Computed values

compound	symmetry	case	method	remark	mean electron effective mass [m_e]
ordered PbS$_{0.375}$Se$_{0.625}$	No. 6	under biaxial strain of -1.6% in the (001) plane	rev-vdW-DF2	doubtful: the gap is so narrow that the bands may be inverted	0.19
GeLi$_{4}$O$_{6}$Si	No. 8	-	GLLB-SC	doubtful: the differences between the cells may be largely numerical noise or rounding	0.65
monoclinic zirconium oxide	No. 14	+2.4% [010]/[001] shear strain	GGA-PBE	doubtful: the differences between the cells may be largely numerical noise or rounding	1.69
KLaO$_{6}$Ti$_{2}$	No. 225	-	AM05	-	0.55